Compound & Symmetry & Case & Functional & Result \\
\hline
gaseous HfO2⁺ & - & doublet, cation of: hafnium dioxide & ωB97X-D3(BJ) & minimum Hf–O distance between central atom and ligand 1.710 Å; longest Hf–O distance from the central atom to a ligand 1.898 Å; θ(O–Hf–O) 99 deg \\
HfO2 & P21/c & baddeleyite structure, axes a < b < c, β = 100°, in tension along [010], other stresses relaxed & r²SCAN & shortest interatomic distance d(Hf–O) at the highest stress for pairs that were neighbours before straining 2.07 Å; max. Hf-O interatomic distance at max. stress (zero-strain neighbor list) 2.48 Å; minimum O–O distance at maximum stress among atoms that are neighbors in the unstrained crystal 2.5 Å; longest O–O bond length at peak stress (bonds as defined in the unstrained crystal) 2.68 Å \\